Crystal & Symmetry & System & Functional & Remark & Result \\
\hline
AgAl$_2$AuSe$_4$ & I$\bar{4}$, tetragonal & - & HISS & - & computed direct gap E$_g$,dir 2.192 eV; direction-averaged hole mass m$_h$ (harmonic mean) 0.517 m_0 \\
CaPdZn$_6$ & P4/mmm, tetragonal & - & r2SCAN & - & calculated density 6.207 g/cm³; average nearest-neighbour interatomic distance 2.597 Å; a 4.243 Å; length of lattice vector c 8.006 Å; avg. 1NN shell distance (Zn site) 2.716 Å \\
AgCd$_2$Fe & P4/mmm, tetragonal & +1% (001) biaxial strain & HSE06 & - & computed bandgap energy 0.0 eV \\
GaRhV$_2$ & P4/mmm, tetragonal & - & r²SCAN+SOC & - & DOS within ~0.2 eV of E$_F$ 0.994 states/eV per atom \\
pyrochlore Lu$_2$O$_7$V$_2$ & Fd$\bar{3}$m, cubic & +2.4% axial strain in the [110] direction & HSE06 & doubtful & computed bandgap energy 2.0 eV \\
AlAsNSc & R3m, rhombohedral & - & PBEsol & - & minimum optical phonon frequency ω$_{min}$ at the Γ point (imaginary modes negative) 18.76 cm^-1 \\
Al$_2$N$_3$Sc & I$\bar{4}$m2, tetragonal & - & PBEsol & - & minimum optical phonon frequency ω$_{min}$ at the Γ point (imaginary modes negative) 207.9 cm^-1; mean high-frequency relative permittivity 5.564; κ$_l$,avg (300 K) 89.96 W/(m K); in-plane (⊥ c) lattice thermal conductivity at 300 K 111.8 W/(m K); average κ$_L$ at 300 K (isotopically pure) 90.03 W/(m K); n$_∞$ (orientational average) 2.359 \\
ordered Mg$_{0.4}$Cd$_{0.4}$Zn$_{0.2}$S & I$\bar{4}$m2, tetragonal & - & MVS & - & direction-averaged hole mass m$_h$ (harmonic mean) 0.660 m_0 \\
Ba2SiTe4 & P21/m & - & PBEsol & doubtful & mean high-frequency relative permittivity 7.803; n$_∞$ (orientational average) 2.793 \\
BaSrFe2O6 & Fm-3m & - & HSE06 & - & mean atomic volume 12 A^3/atom \\
CsRhS$_2$ & R$\bar{3}$m, rhombohedral & - & PBEsol & - & direction-averaged hole mass m$_h$ (harmonic mean) 0.975 m_0; modulus of rigidity (Hill average) 39.78 GPa; Young's modulus (Voigt–Reuss–Hill average) 100.9 GPa; second-order elastic constant C$_{11}$ 150.8 GPa; second-order elastic constant C$_{12}$ 45.90 GPa \\
LaGaSe2 & R-3m & - & HSE06 & - & mean atomic volume 30 A^3/atom \\